First-principles data

Compound  Case  Functional  Remark  log10 of the Mo(110)/Si3N4 uptake rate ratio at 150 °C
pristine Mo(110) compared with an amorphous Si3N4 surface carrying 4.3 NH2 and 4.3 NH groups per nm²  initial uptake of tetrakis(dimethylamido)molybdenum after the inhibitor acetic acid (100 Pa; a layer with a one-molecule gap in each cell wherever it stays), precursor pressure of 10 Pa  transition-state theory on optB88-vdW//r2SCAN+rVV10 (no better than guessing on published processes)  r2SCAN+rVV10 missed its lab check on sticking probabilities; first steps on ideal surfaces, not a film's selectivity; one patch of a glass that a learned potential made; the reference surface relaxed to a lower form; the slab has a lower form; this approach missed its lab check on selectivity; uptake on Si3N4 may be too low  17.4